First-principles data

1. Zn₄HgTe₅ (I4̄, #82), point defect Ga_Hg, 1 in every 4 substituted: PBEsol lattice parameter a 9.726 Å, unit cell dimension c 6.162 Å, ⟨d_NN⟩ (dopant site, 4-fold coordination) 2.743 Å, volume change per atom 0.121 %
2. SnCdTe2 (R-3m): PBE density of electronic states g(E) within roughly 0.2 eV on either side of the Fermi level 0.255 states/eV per atom, mean carrier speed at the Fermi energy 5.770 10⁵ m/s
3. barium disilicide (BaSi₂) (I4₁/amd, #141): r2SCAN+rVV10 (remark: doubtful: it includes the strain energy of another functional's geometry) ΔH_f -0.4 eV/atom; vs measured: BaSi2 (Pnma): formation enthalpy -36.6 kcal/mol (298 K)
4. paratellurite (tellurium dioxide), (001) face, 9.3 Å thick: CHGNet 0.3.0 (machine-learned potential) specific surface energy 0.2 J m⁻²
5. Pb₅Se₃Te₂(100) slab (C2/m, #12), 12.9 Å thick: PBE VBM depth below vacuum 4.7 eV
6. TiSc₂SiO₇ (Cm, #8): PBEsol (remark: doubtful) effective mass of electrons 3.32 m0
7. MoW₅NbTa (R3m, #160): r2SCAN density of electronic states g(E) within roughly 0.4 eV on either side of the Fermi level 0.415 states/eV per atom
8. Al₃In₃Sc₂N₈ (Cmm2, #35), neutral point defect In_Sc (site 1 of 2), vs. pure elements, 32 atoms/cell: PBE E_form 3.4 eV
9. AlGaNP (P3m1, #156), neutral point defect V_Al (next to 3 N), supercell size: 36 atoms: r2SCAN0 (remark: doubtful: the k-mesh, or the interpolation on it, may be too coarse) total spin moment per cell 1 μ_B, maximum site-projected spin moment 0.149 μ_B
10. Sn2ZnO3, neutral O vacancy (next to 1 Sn and 3 Zn) in a sheet, 36-atom cell: r2SCAN (remark: doubtful: it relaxed to a cell whose proportions differ from the given one's by over 8%) VBM depth below vacuum 5.0 eV
11. Be2ZnCd3Te6 (P1), neutral Zn-on-Cd antisite (site 1 of 3), 36-atom cell: HSE06@PBE calculated widest DOS gap near the Fermi level E_F 2.284 eV, calculated gap between the highest occupied and lowest unoccupied levels 2.284 eV
12. tungsten (W) (Im3̄m, #229), (110) face, 11.2 Å thick: PBEsol specific surface energy 3.6 J m⁻²; vs measured: W (Im-3m): mean surface energy 2.9 J/m²
13. o-zirconium ruthenium phosphide: PBEsol ΔH_f -1.2 eV/atom
14. InScYN₃(112̄0) slab (P3m1, #156), 5.0 Å thick: PBEsol VBM depth below vacuum 3.6 eV
15. Bi₂Te₂S (R3̄m, #166), ultrathin sheet, 3-layer slab: r2SCAN+D4 effective mass of electrons 0.09 m0
16. Mo₂S₃Se (Pm, #6), ultrathin sheet, 1 monolayer: SCAN (remark: doubtful) VBM depth below vacuum 6.2 eV